Q: What does r²SCAN give for monoclinic La4FeAu in C2/c, No. 15?
A: The Vzz at the Au nucleus is -12.2 ×10²¹ V/m², the ηQ(Au) is 0.92, the absolute value of eQV_zz/h at the gold nucleus is 162 MHz and the frequency of the uppermost Au NQR line is 91.6 MHz.

Q: What does r²SCAN give for orthorhombic VIr in Cmcm, No. 63?
A: The Vzz at the Ir nucleus is 5.86 ×10²¹ V/m², the ηQ(Ir) is 0.30, the absolute value of eQV_zz/h at the iridium nucleus is 116 MHz and the frequency of the uppermost Ir NQR line is 58.6 MHz.

Q: What does r²SCAN give for tetragonal Cu2AuAsSe4 in I-42m, No. 121?
A: The Vzz at the Au nucleus is 8.12 ×10²¹ V/m² and the ηQ(Au) is 0.00.

Task: estimate the r²SCAN result for CaAuInAl in C2/m.
Answer: Vzz at the Au nucleus 7.45 ×10²¹ V/m² and ηQ(Au) 0.79

Task: estimate the r²SCAN result for Au2SnAs in R-3m.
Answer: Vzz at the Au nucleus 0.73 ×10²¹ V/m², ηQ(Au) 0.00, absolute value of eQV_zz/h at the gold nucleus 9.61 MHz and frequency of the uppermost Au NQR line 4.81 MHz

Q: What does r²SCAN give for tetragonal UAuSb2 in P4/nmm, No. 129?
A: The Vzz at the Au nucleus is -4.65 ×10²¹ V/m², the ηQ(Au) is 0.26, the absolute value of eQV_zz/h at the gold nucleus is 61.5 MHz and the frequency of the uppermost Au NQR line is 31.1 MHz.

Q: What does r²SCAN give for LaRuPtGa2 in P4/nmm?
A: The Vzz at the Pt nucleus is -2.71 ×10²¹ V/m² and the ηQ(Pt) is 0.00.

Task: estimate the r²SCAN result for MnPdAu in Cm.
Answer: Vzz at the Au nucleus -7.07 ×10²¹ V/m², ηQ(Au) 0.78, absolute value of eQV_zz/h at the gold nucleus 93.5 MHz and frequency of the uppermost Au NQR line 51.3 MHz

Task: estimate the r²SCAN result for Mg3HgO4 in Pmn21.
Answer: Vzz at the Hg nucleus 5.18 ×10²¹ V/m², ηQ(Hg) 0.21, absolute value of eQV_zz/h at the mercury nucleus 48.5 MHz and frequency of the uppermost Hg NQR line 24.4 MHz

Task: estimate the r²SCAN result for orthorhombic Sc8IrAl2 in Immm, No. 71.
Answer: Vzz at the Ir nucleus -28.8 ×10²¹ V/m², ηQ(Ir) 0.33, absolute value of eQV_zz/h at the iridium nucleus 568 MHz and frequency of the uppermost Ir NQR line 289 MHz

Q: What does r²SCAN give for rhombohedral Ba2Au2Zn15 in R-3m, No. 166?
A: The Vzz at the Au nucleus is 10.3 ×10²¹ V/m², the ηQ(Au) is 0.00, the absolute value of eQV_zz/h at the gold nucleus is 137 MHz and the frequency of the uppermost Au NQR line is 68.4 MHz.

Task: estimate the r²SCAN result for orthorhombic LaIrIn3 in Pnma, No. 62.
Answer: Vzz at the Ir nucleus 3.77 ×10²¹ V/m² and ηQ(Ir) 0.05

Task: estimate the r²SCAN result for orthorhombic VCrNiIr in Pmmm, No. 47.
Answer: Vzz at the Ir nucleus -4.98 ×10²¹ V/m², ηQ(Ir) 0.48, absolute value of eQV_zz/h at the iridium nucleus 98.2 MHz and frequency of the uppermost Ir NQR line 50.9 MHz

Q: What does r²SCAN give for orthorhombic Y2In in Pnma, No. 62?
A: The Vzz at the In nucleus is -5.82 ×10²¹ V/m², the ηQ(In) is 0.82, the absolute value of eQV_zz/h at the indium nucleus is 109 MHz and the frequency of the uppermost In NQR line is 17.1 MHz.

Task: estimate the r2SCAN+rVV10 result for FrAg2AuS2 in C2/m.
Answer: Vzz at the Au nucleus -50.2 ×10²¹ V/m² and ηQ(Au) 0.07

Q: What does r²SCAN give for orthorhombic WNiPt2 in Pmmm, No. 47?
A: The Vzz at the Pt nucleus is 5.24 ×10²¹ V/m² and the ηQ(Pt) is 0.82.

Task: estimate the r²SCAN result for tetragonal Ni2PtAl in I-4m2, No. 119.
Answer: Vzz at the Pt nucleus 8.41 ×10²¹ V/m² and ηQ(Pt) 0.00

Q: What does r²SCAN give for orthorhombic CaPtZn in Pnma, No. 62?
A: The Vzz at the Pt nucleus is 14.6 ×10²¹ V/m² and the ηQ(Pt) is 0.49.

Task: estimate the r²SCAN result for Ca2Ag3AuAl4 in P-4m2.
Answer: Vzz at the Au nucleus 2.22 ×10²¹ V/m² and ηQ(Au) 0.00

Task: estimate the r²SCAN result for orthorhombic YbIrSi in Pnma, No. 62.
Answer: Vzz at the Ir nucleus -8.75 ×10²¹ V/m², ηQ(Ir) 0.84, absolute value of eQV_zz/h at the iridium nucleus 173 MHz and frequency of the uppermost Ir NQR line 95.9 MHz

Task: estimate the r²SCAN result for orthorhombic La3RhAu in Cmcm, No. 63.
Answer: Vzz at the Au nucleus -21.3 ×10²¹ V/m², ηQ(Au) 0.39, absolute value of eQV_zz/h at the gold nucleus 282 MHz and frequency of the uppermost Au NQR line 145 MHz

Q: What does r²SCAN give for orthorhombic MgRuPtGa in Pmmm, No. 47?
A: The Vzz at the Pt nucleus is 19.4 ×10²¹ V/m² and the ηQ(Pt) is 0.02.

Q: What does r2SCAN+U+rVV10 give for Fr2CoCl6 in Fm-3m?
A: The Vzz at the Fr nucleus is 1.16 ×10²¹ V/m², the ηQ(Fr) is 0.00, the Vzz at the Co nucleus is 12.6 ×10²¹ V/m², the ηQ(Co) is 0.00, the absolute value of eQV_zz/h at the cobalt nucleus is 128 MHz and the frequency of the uppermost Co NQR line is 27.3 MHz.

Q: What does r2SCAN+rVV10 give for K2HgSnTe2Se2 in Fmm2?
A: The Vzz at the Hg nucleus is -8.04 ×10²¹ V/m² and the ηQ(Hg) is 0.71.